r2SCAN gives LiRbSiF$_6$ (P6$_3$mc, no. 186) a calculated E$_g$^dir of 8.53 eV.